DFT results

Q: What does hybrid DFT (HSE06) give for MnTeO3 (space group R3c)?
A: The decrease in HSE06 Eg on switching to the FM configuration is 0.15 eV and the HSE06 electronic gap with all magnetic moments aligned parallel is 2.49 eV.

Q: What does hybrid DFT (HSE06) give for ZnAlCrO₄ (space group Imma)?
A: The decrease in HSE06 Eg on switching to the FM configuration is 0.44 eV and the HSE06 electronic gap with all magnetic moments aligned parallel is 4.61 eV.

Task: estimate the hybrid DFT (HSE06) result for ScCrO₃ (scandium chromite) (space group R3c).
Answer: decrease in HSE06 Eg on switching to the FM configuration 0.30 eV and HSE06 electronic gap with all magnetic moments aligned parallel 4.32 eV

Task: estimate the hybrid DFT (HSE06) result for La₂FeAlO₆ (space group R3̄).
Answer: decrease in HSE06 Eg on switching to the FM configuration 0.02 eV and HSE06 electronic gap with all magnetic moments aligned parallel 3.70 eV

Q: What does hybrid DFT (HSE06) give for CdCr₂SeS₃ (space group Imm2)?
A: The decrease in HSE06 Eg on switching to the FM configuration is 0.32 eV and the HSE06 electronic gap with all magnetic moments aligned parallel is 1.72 eV.

Task: estimate the hybrid DFT (HSE06) result for NaMnF5 (space group C2/m).
Answer: decrease in HSE06 Eg on switching to the FM configuration 0.82 eV and HSE06 electronic gap with all magnetic moments aligned parallel 3.04 eV

Q: What does hybrid DFT (HSE06) give for LuMnO3 (space group Pnma)?
A: The decrease in HSE06 Eg on switching to the FM configuration is 0.77 eV and the HSE06 electronic gap with all magnetic moments aligned parallel is 1.93 eV.

Q: What does hybrid DFT (HSE06) give for Ca3MnS4 (space group Cmmm)?
A: The decrease in HSE06 Eg on switching to the FM configuration is 0.35 eV and the HSE06 electronic gap with all magnetic moments aligned parallel is 2.81 eV.

Q: What does hybrid DFT (HSE06) give for olivine iron phosphate (space group Pnma)?
A: The decrease in HSE06 Eg on switching to the FM configuration is 0.42 eV and the HSE06 electronic gap with all magnetic moments aligned parallel is 2.91 eV.

Q: What does hybrid DFT (HSE06) give for NaFe(SO4)2 (space group C2/m)?
A: The decrease in HSE06 Eg on switching to the FM configuration is 0.21 eV and the HSE06 electronic gap with all magnetic moments aligned parallel is 3.29 eV.

Q: What does hybrid DFT (HSE06) give for Rb₂CdFeF₆ (space group Immm)?
A: The decrease in HSE06 Eg on switching to the FM configuration is 0.09 eV and the HSE06 electronic gap with all magnetic moments aligned parallel is 2.57 eV.

Task: estimate the hybrid DFT (HSE06) result for MgZn₂MnTe₄ (space group I4̄2m).
Answer: decrease in HSE06 Eg on switching to the FM configuration 0.31 eV and HSE06 electronic gap with all magnetic moments aligned parallel 2.12 eV